r²SCAN gives a neutral Al-on-Pd antisite in Ta2PdAl3 [P63/mmc] (36-atom cell) (remark: doubtful: the result may have an error that comes from the set-up or the analysis) an average outward breathing displacement of the defect's nearest neighbours of 0.069 Å.

r²SCAN gives a neutral zinc vacancy (V<sub>Zn</sub>) (next to 4 S) in tetragonal Cd<sub>3</sub>Zn<sub>3</sub>S<sub>4</sub>Se<sub>2</sub> [P-4m2] (24 atoms/cell) an average outward breathing displacement of the defect's nearest neighbours of 0.066 Å and a maximum host-atom displacement Δr<sub>max</sub> of 0.074 Å.

r²SCAN predicts that a neutral oxygen vacancy (V<sub>O</sub>) (next to 1 Cd, 3 Mg and 2 Zn) in tetragonal Mg<sub>2</sub>CdZnO<sub>4</sub> [P4/mmm] (32 atoms/cell) has an average outward breathing displacement of the defect's nearest neighbours of -0.062 Å and a maximum host-atom displacement Δr<sub>max</sub> of 0.694 Å.

r²SCAN gives a neutral aluminum-on-rhodium antisite (Al<sub>Rh</sub>) (14-fold site) in rhombohedral YRh<sub>4</sub>Ga<sub>2</sub>Al [R-3m] (32 atoms/cell) an average outward breathing displacement of the defect's nearest neighbours of 0.000 Å and a maximum host-atom displacement Δr<sub>max</sub> of 0.476 Å.

r²SCAN gives a neutral copper vacancy (V<sub>Cu</sub>) (8-fold site) in hexagonal MgCu<sub>5</sub> [P6/mmm] (36 atoms/cell) an average outward breathing displacement of the defect's nearest neighbours of -0.082 Å and a maximum host-atom displacement Δr<sub>max</sub> of 0.133 Å.

GGA-PBEsol gives a neutral copper vacancy (V<sub>Cu</sub>) in cubic GdAgCu<sub>4</sub> [F-43m] (24 atoms/cell) an average outward breathing displacement of the defect's nearest neighbours of 0.001 Å and a maximum host-atom displacement Δr<sub>max</sub> of 0.052 Å.

GGA-PBEsol gives a neutral Sr-on-Bi antisite (site 1 of 3) in Sr5Bi3O [Fmmm] (36-atom cell) an average outward breathing displacement of the defect's nearest neighbours of 0.297 Å and a maximum host-atom displacement Δr<sub>max</sub> of 0.326 Å.

r²SCAN gives a neutral silver-on-copper antisite (Ag<sub>Cu</sub>) in monoclinic Ag<sub>5</sub>Cu<sub>2</sub> [C2/m] (35 atoms/cell) an average outward breathing displacement of the defect's nearest neighbours of 0.066 Å and a maximum host-atom displacement Δr<sub>max</sub> of 0.125 Å.

r²SCAN predicts that a neutral platinum vacancy (V<sub>Pt</sub>) in tetragonal RuPtNiAl<sub>3</sub> [P4mm] (24 atoms/cell) has an average outward breathing displacement of the defect's nearest neighbours of -0.035 Å and a maximum host-atom displacement Δr<sub>max</sub> of 0.091 Å.

r2SCAN+D3(BJ) gives a neutral antimony vacancy (V<sub>Sb</sub>) in monoclinic SbSe [C2/m] (36 atoms/cell) an average outward breathing displacement of the defect's nearest neighbours of -0.241 Å and a maximum host-atom displacement Δr<sub>max</sub> of 0.793 Å.

r²SCAN gives a neutral magnesium vacancy (V<sub>Mg</sub>) in rhombohedral BaMgAuZn [R3m] (32 atoms/cell) an average outward breathing displacement of the defect's nearest neighbours of -0.156 Å and a maximum host-atom displacement Δr<sub>max</sub> of 0.325 Å.

r²SCAN predicts that a neutral Ti vacancy in Ti2CGe MAX phase [P63/mmc] (32-atom cell) has an average outward breathing displacement of the defect's nearest neighbours of 0.087 Å and a maximum host-atom displacement Δr<sub>max</sub> of 0.087 Å.